Computed values

At the optB88-vdW//rev-vdW-DF2 level, the CH$_{4}$* → CH$_{3}$* + H* step on an Ru(0001) surface pre-dosed with 6.9 CH$_{3}$ per nm² (1.02 nm² surface supercell) (remark: not checked against measurements) shows a reaction energy (each species adsorbed separately) of 0.32 eV. At the r2SCAN+rVV10 level, polar orthorhombic (Pca21) ZrO$_{2}$ with Gd on 18.8% of the cation sites and compensating vacancies on 4.69% of the O sites (stress-free, Zr$_{26}$Gd$_{6}$O$_{61}$ SQS supercell, one configuration) (remark: the polar phase is strongly distorted; a more distorted form of the stress-free polar phase is lower) shows an effective coordination number of Gd of 6.4, a mean bond length of Gd of 2.310 Å, an effective coordination number of Zr of 6.5, a mean bond length of Zr of 2.144 Å, an effective coordination number of O of 3.4 and a mean bond length of O of 2.164 Å. According to r2SCAN meta-GGA, a native O interstitial in sapphire (aluminum oxide) (charge 0, C2 symmetry, local vibrational mode: the only one, mainly a stretch of O-O) (remark: its lab check passed, but had no case like this) has a harmonic wavenumber of 1018 cm-1, a harmonic wavenumber (¹⁸O in place of ¹⁶O at the defect's O) of 991 cm-1 and a harmonic wavenumber (¹⁸O in place of ¹⁶O at an O 1.46 Å from the defect's O) of 991 cm-1. According to HSE06-D3(BJ)//r2SCAN+rVV10, the reaction O-H* + PH2(tBu) → O-PH(tBu)* + H2 (PH2(tBu) = (tert-butyl)phosphine) on amorphous SiO$_{2}$ with 4.1 OH/nm² (1.45 nm² surface unit cell) (remark: not checked against measurements; one patch of a glass that a learned potential made; the slab has a lower form) has a reaction energy (from the separated reactants to the adsorbed products) of -0.49 eV, a reaction energy (from the separated reactants to the separated products) of -0.42 eV and a desorption energy of the gaseous product of 0.07 eV. At the r2SCAN on RPBE geometries level, the 1/2⟨111⟩ pure screw dislocation in cubic iron (Im$\bar{3}$m, #229) (b = 1/2⟨111⟩, line direction ⟨111⟩, dislocation dipole array with core separation 22 Å) (remark: not checked against measurements) shows a line energy (core and elastic parts) of 0.421 eV/Å. At the r2SCAN on HSE06 geometries level, a complex of a N-on-O substitution and the H interstitial in cubic indium(III) oxide (charge +1, spin 1/2, about C1 symmetry, nucleus: N with 4 In at 2.15 to 2.55 Å, part of the defect and with the most spin) (remark: this charge is never the stable one; in a test radical the isotropic part was over 25% off the all-electron value) shows an isotropic ¹⁴N hyperfine coupling a of 52.3 MHz and an axial ¹⁴N hyperfine coupling b (A∥ = a + 2b) of 36.9 MHz. At the r2SCAN with a full core hole level, an O atom (neighbours Ga at 1.86 Å (which has 4 O), Ga at 1.90 Å (4 O), Ga at 2.00 Å (5 O)) in InGaZnO$_{4}$ (amorphous) (pristine, quenched model 4, 1 eV broadening, energies calibrated against the measured ZnO peak) (remark: such values missed their lab check; a learned potential made the glass) shows an onset of the O K-edge absorption (where the cross-section reaches 0.25 Mb) of 532.69 eV, a centroid of the O K-edge absorption (over 528 to 548 eV) of 538.90 eV, a peak energy of the O K-edge absorption (1st of 2 peaks) of 535.2 eV and a peak energy of the O K-edge absorption (2nd of 2 peaks) of 537.5 eV. At the transition-state theory on r2SCAN+rVV10 level, the reaction O-H* + HfCp2Me2 → O-Hf(C5H5)Me2* + CpH (HfCp2Me2 = bis(cyclopentadienyl)dimethylhafnium) at a full inhibitor layer of butanethiol (bound by BuSH + OH* → C4H9S* + H2O; 3.3 per nm²) on amorphous HfO$_{2}$ with 6.7 OH/nm² (1.19 nm² surface unit cell, gas-phase pressure of 10 Pa) (remark: not checked against measurements; a surface atom is drawn up, over an unknown barrier; an unconfirmed saddle; one patch of a glass that a learned potential made; with estimated vibrations) shows a log10 of the prefactor of the reaction from the adsorbed state in s⁻¹ (250 °C) of 11.3 and a log10 of the rate constant of the reaction from the adsorbed state in s⁻¹ (250 °C) of -16.1. According to ωB97M-V//ωB97X-D3(BJ), gaseous MoOCl2 (remark: the singlet is spin-contaminated, so the true gap may be twice this) has an energy of the singlet relative to the triplet of 27.1 kJ/mol. At the RPBE level, a substitutional Ti atom in tungsten (remark: the same calculation in PBEsol missed its lab check) shows a relaxation volume of -0.4 Å³, a slope of the formation energy with tensile biaxial strain in the (110) plane of 10 meV/% and a slope of the formation energy with tensile strain under uniaxial stress along [100] of 4 meV/%. According to r2SCAN + a Boltzmann size-effect model, Ti2PbC (P63/mmc) (averaged over orientations, single crystal with fully diffuse surfaces) (remark: not checked against measurements; its bulk resistivity comes from a calculation that missed its lab check) has a square-wire resistivity at 295 K (5 nm wide) of 68.5 μΩ cm, a square-wire resistivity at 295 K (10 nm wide) of 48.0 μΩ cm, a square-wire resistivity at 295 K (20 nm wide) of 37.9 μΩ cm and a square-wire resistivity at 295 K (50 nm wide) of 32.2 μΩ cm. According to DFT (PBEsol), antipolar orthorhombic (Pbca) ZrO2 with La on 3.12% of the cation sites and F on 1.56% of the anion sites (stress-free, one quasi-random Zr31LaO63F cell) (remark: not checked against measurements) has an energy relative to the polar Pca21 phase of -10.9 meV per formula unit. At the r2SCAN molecular dynamics level, one impact of a neutral 5 eV Cl atom on F/Si(100)-(2×1) (two F per dimer, one on each atom) (incident along the normal, on a line that passes 1.31 Å from Si 2.5 Å below the top and 0.63 Å from Si 3.9 Å below the top, slab at 0 K, depths below the host's highest atom, negative above it) (remark: the total energy wasn't well conserved; one trajectory, not a mean) shows a kinetic energy of the projectile (at 1.3 fs) of 5.12 eV, a kinetic energy of the projectile (at 13.2 fs) of 5.08 eV, a kinetic energy of the projectile (at 25.3 fs) of 4.91 eV, a kinetic energy of the projectile (at 37.6 fs) of 4.71 eV, a kinetic energy of the projectile (at 50.1 fs) of 4.75 eV and a kinetic energy of the projectile (at 62.2 fs) of 5.35 eV. At the r2SCAN+rVV10 level, the band of the Ga-O stretch of OH bonded to Ga (one mode per cell) at the reacting site after the step H2O(g) → OH* + H* (at an adatom and the nearest rest atom (bare Ga and bare Ga)) on clean GaN(0001)-2×2 with Ga adatoms (1.0 nm² supercell) (remark: the product may have lower forms) shows a mean length of the stretching bonds of 1.819 Å and a Cartesian force constant between the bond's two atoms (along the bond) of 17.2 eV/Å². According to CCSD(T)//ωB97X-D3(BJ), gaseous CrCl2 (name: chromium dichloride) (remark: not checked against measurements; spin-contaminated) has a vertical ionization energy of 10.17 eV. At the RPBE + transition-state theory with r2SCAN vibrations level, tetragonal dizirconium silicide (I4/mcm, #140) (ideal stoichiometry) (remark: the same calculation in r2SCAN missed its lab check on diffusion in compounds; a lower path may exist) shows a Arrhenius activation energy at 300 °C of the net-transport (not tracer) diffusivity of Zr (in the basal plane) of 5.07 eV, a log10 of the net-transport (not tracer) diffusivity of Zr in cm²/s at 100 °C (in the basal plane) of -68.6, a log10 of the net-transport (not tracer) diffusivity of Zr in cm²/s at 300 °C (in the basal plane) of -44.6 and a log10 of the net-transport (not tracer) diffusivity of Zr in cm²/s at 400 °C (in the basal plane) of -38.0. According to B2GP-PLYP-D3(BJ)//ωB97X-D3(BJ), the gas-phase ion-pair dissociation e⁻ + MoFCl → MoF⁺ + Cl⁻ + e⁻ (remark: not checked against measurements) has a thermochemical threshold energy at 0 K of 8.50 eV. According to HSE06 hybrid DFT, an O vacancy (charge +1; the missing O was bonded to 2 Ga and 1 Zn; nearest metals Ga at 1.9 Å, Ga at 2.0 Å, Zn at 2.5 Å, Ga at 3.0 Å and Ga at 3.2 Å) in a-GaZnO (Ga:Zn = 5:1) (remark: not checked against measurements; a learned potential made the glass) has an energy relative to the mean of the two neighbouring charge states (positive if this form is never stable) of 1.09 eV. At the DLPNO-CCSD(T)/CBS//B3LYP-D4 plus ωB97M-V/SMD solvation with no outer waters level, the complexation reaction [ReO$_{3}$F(H$_{2}$O)$_{2}$] + HF ⇌ [ReO$_{2}$F$_{2}$(OH)(H$_{2}$O)] + H$_{2}$O in aqueous medium (remark: not checked against measurements, and ωB97M-V/SMD's mean absolute error on binding constants is 8.1 log units) shows a log10 of the equilibrium constant at 25 °C of -5.1. According to rev-vdW-DF2, AlH(CH$_{3}$)$_{2}$(a) → AlH(CH$_{3}$)(a) + CH$_{3}$(a), IrAl(110), Al/Ir termination (remark: this method missed its lab check; a bond is so stretched that an adsorbate may be little more than its pieces; it probably has a faster way to split) has an activation barrier from the adsorbed reactant of 0.36 eV. According to ωB97M-V//ωB97X-D3(BJ), the gas-phase reaction MoH2Cp2 + SiCl(OSiH3)3 → MoH2CpCl + Si(OSiH3)3(cyclo[CHCHCHCHCH]) (second reactant: a molecular model of a chloride; surface modeled: silica) (remark: not checked against measurements) has a reaction enthalpy at 298 K of 194.9 kJ/mol, a Gibbs energy of reaction at 100 °C and 1 bar of 191.6 kJ/mol, a Gibbs energy of reaction at 200 °C and 1 bar of 190.3 kJ/mol, a Gibbs energy of reaction at 300 °C and 1 bar of 188.7 kJ/mol and a Gibbs energy of reaction at 400 °C and 1 bar of 187.1 kJ/mol. At the DFT (PBEsol) level, a Co-on-Si substitution in 3C-silicon carbide (F$\bar{4}$3m, #216) (q = +1) (remark: from a small supercell, whose images affect the defect strongly) shows a distance from Co to C (the 4 nearest C) of 1.87 Å and a stretching force constant between Co and C (the 4 nearest C) of 8.8 eV/Å². At the r2SCAN meta-GGA level, cubic La$_{4}$Rh$_{3}$ (I$\bar{4}$3d, #220) (DFT-r2SCAN optimised crystal structure) shows a product ρλ of resistivity and mean free path (constant mean free path) of 25.2 ×10⁻¹⁶ Ω m². According to LAK on r2SCAN geometries, Ge-substituted GaN (P63mc, N-site dopant fraction 6.25%, dopant concentration 2.7×10²¹ cm⁻³) (periodically repeated neutral dopants, lattice constants fixed at the undoped r2SCAN values, no SOC) (remark: not checked against measurements) has a shift of the conduction band edge on doping (aligned at the host's cores) of 0.062 eV, a spectral weight kept by the conduction band edge of 82 %, a share of the conduction band edge on Ge of 1.0 % and a spin splitting of the conduction band edge (minority minus majority) of 0.021 eV.